* Mg4YAg (Pmma), (001) surface, 15.3 Å film: PET-MAD-S 1.6 (machine-learned potential) surface formation energy 0.97 J/m2
* CaPb$_2$SnTe$_4$ (P2/m, no. 10): r2SCAN lattice parameter a 7.924 angstrom, lattice parameter b 4.568 angstrom, lattice parameter c 7.927 angstrom
* FeLaSi$_2$ (Cmcm, no. 63), (001)-oriented surface, t$_{film}$ = 6.0 Å: PBEsol surface formation energy 1.65 J/m2
* GeHf$_2$ (I4/mcm, no. 140), Pt$_\text{Ge}$, 1-in-8 replacement: r2SCAN (remark: doubtful: it includes the strain energy of another functional's geometry) substitutional energy 0.35 eV
* chalcopyrite cadmium germanium arsenide, Ag$_\text{Cd}$, 1-in-10 replacement: WC (remark: doubtful: the k-points may have missed a band edge, or a crossing of bands) theoretical widest DOS gap near the Fermi level E$_F$ 0.235 eV; vs experiment: undoped CdGeAs2 (I-42d): band gap 0.53 eV (0 K)
* Zr3CAs (Cmcm), (110) surface, 6.6 Å film: HISS (remark: doubtful: it includes the strain energy of another functional's geometry) surface formation energy 2.33 J/m2
* Pd$_3$Te$_2$ (Ibam, no. 72), (010)-oriented surface, t$_{film}$ = 16.4 Å: PBEsol surface formation energy 0.47 J/m2
* Mo$_2$NbPt (P4$_2$/mmc, no. 131), neutral V$_\text{Nb}$, 32 atoms per supercell: HSE06 average DOS within approximately ±0.4 eV of the Fermi level 0.799 states/eV per atom
* AlIn$_2$Sc$_3$ (P4/mmm, no. 123), neutral Sc$_\text{In}$, 24 atoms per supercell: LDA average DOS within approximately ±0.4 eV of the Fermi level 0.854 states/eV per atom
* PtRh$_3$ (I4/mmm, no. 139): r2SCAN theoretical band-gap energy 0.00 eV
* Hf$_3$O (P6$_3$22, no. 182), (11-20)-oriented surface, t$_{film}$ = 5.5 Å: r²SCAN+D3(BJ) average DOS within approximately ±0.2 eV of the Fermi level 0.843 states/eV per atom
* BaSi$_6$ (Cmcm, no. 63), neutral Si$_\text{i}$, 28-atom cell, Si-rich growth conditions: r2SCAN defect formation energy 2.45 eV
* Ge$_8$SSe$_7$ (Cm, no. 8), Bi$_\text{Se}$ (site 1 of 5), 1-in-14 replacement: HSE06 theoretical widest DOS gap near the Fermi level E$_F$ 0.868 eV, theoretical gap between the highest occupied and lowest unoccupied levels 0.000 eV
* Ru$_6$Ti$_5$Zn (C2/m, no. 12): optB86b-vdW average DOS within approximately ±0.4 eV of the Fermi level 0.514 states/eV per atom
* Ca$_2$IrLaSr (P2/m, no. 10), Fe$_\text{Ir}$, 1-in-6 replacement: r2SCAN average DOS within approximately ±0.4 eV of the Fermi level 0.709 states/eV per atom, spin polarization near E$_F$ -2.63 %, maximum atom-resolved spin moment 2.819 μ_B
* AlCo$_2$Ti$_2$ (P4/mbm, no. 127): EAM (force field) (remark: doubtful: it relaxed to a cell whose proportions differ from the given one's by over 8%) modulus of rigidity (Hill average) 24.45 GPa, Young's modulus E in the Hill approximation 67.92 GPa, elastic stiffness constant C$_{11}$ 108.8 GPa, elastic stiffness constant C$_{12}$ 95.50 GPa, elastic stiffness constant C$_{13}$ 94.99 GPa, elastic stiffness constant C$_{33}$ 134.7 GPa